First-principles data

Formula	Space group	System	Functional	Remark	Electron effective mass [m_0]
C$_3$BrN	P2$_1$/m	-	r²SCAN+D3(BJ)	-	0.99
acetonitrile	P2$_1$/c	at a pressure of 3 GPa	r²SCAN+D3(BJ)-ATM	-	1.51
CClN	Pmmn	at a pressure of 3 GPa	HSE06+D3	-	0.74
Pb$_5$SSe$_2$Te$_2$	R$\bar{3}$m	R$\bar{3}$m ordering, 43% unlike pairs	DFT (PBEsol)	doubtful	0.12
AlGaS$_2$Se	Cm	-	DFT (LDA)	doubtful	0.21
Cs$_4$MoS$_4$	P$\bar{4}$3m	-	DFT (PBEsol)	doubtful: the gap is so narrow that the bands may be inverted	1.20
C$_5$FeO$_5$	C2/c	biaxially strained by +1.2% in the (100) plane	r²SCAN+D3(BJ)	-	4.00
Li12As2BiP	Imm2	-2.4% uniaxial strain along [010]	PBEsol+D3(BJ)	-	0.27
calcium astatide	P$\bar{3}$m1	biaxially strained by +3% in the (0001) plane	LDA (VWN)	-	0.21
Cs$_2$BaCd$_2$S$_4$	C2/m	-	v2-sregTM	-	0.31
Na$_2$AlGaSSe$_3$	P1	-	WC	-	0.24
Sn4H8N2S2	C2/c	-	r²SCAN+rVV10+SOC	-	0.66